First-principles data

Ta-Fe-Co-Ni compound Ta₂FeCoNi₄ [No. 65]; AM05 (remark: doubtful: it includes the strain energy of another functional's geometry); E_f -0.3 eV/atom